Simulation summary

Crystal & Space group & Functional & net magnetic moment μ [μB per atom] \\
\hline
orthorhombic AlGaZnAs$_2$Se & Pmn2$_1$ & DFT-HSE06 & 0.00 \\
rhombohedral Ir$_3$Ca & R$\bar{3}$m & DFT-r2SCAN & 0.00 \\
Re2Mn2C & P-3m1 & DFT-r2SCAN & 0.00 \\
Heusler MnRh$_2$Si & - & DFT-r2SCAN & 1.25 \\
trigonal V$_2$Ti$_2$NiN$_3$ & P3 & DFT-r2SCAN & 0.04 \\
triclinic Ta$_3$FeN$_6$ & P$\bar{1}$ & DFT-r2SCAN & 0.00 \\
KTiF4 & Pnma & r2SCAN+U & 0.00 \\
trigonal Bi$_2$Ge$_2$Te$_2$Se$_3$ & P$\bar{3}$m1 & vdW-DF3-opt2 & 0.00 \\